1. LaRh6Si3Sb [P-6m2, #187], Si-site Pb, 1 in every 9 substituted: r²SCAN+SOC D(E) averaged from about 0.4 eV below to about 0.4 eV above EF 0.409 states/eV per atom
2. FeCoSn4 [I422, #97]: HSE06 D(E) averaged from about 0.4 eV below to about 0.4 eV above EF 0.315 states/eV per atom, spin polarization near the Fermi level 6.28 %, largest local magnetic moment (spin contribution) 2.851 μB
3. Hf3GaN2 [P6_3/mmc, #194]: HSE06 D(E) averaged from about 0.4 eV below to about 0.4 eV above EF 0.282 states/eV per atom
4. Ba2CuO3 [Immm, #71], Cu-site Hf, 1 in every 5 substituted: r2SCAN D(E) averaged from about 0.4 eV below to about 0.4 eV above EF 0.100 states/eV per atom